Calculated properties

Compound  Symmetry  Theory  Bulk modulus [GPa]
Fe$_{2}$LaSi$_{2}$  I4/mmm  DFT (PBEsol)  127